ζ-Fe2N-type ditungsten carbide; DFT (r2SCAN); net magnetic moment μ: 0.00 μ_B/atom
Hf2Rh3IrZn2 (Pn-3m); DFT (r2SCAN); net magnetic moment μ: 0.00 μ_B/atom
Hf3InP2 (P63/mmc); DFT (r2SCAN); net magnetic moment μ: 0.00 μ_B/atom
KMgPO4 (potassium magnesium phosphate) (P21); DFT (r2SCAN); net magnetic moment μ: 0.00 μ_B/atom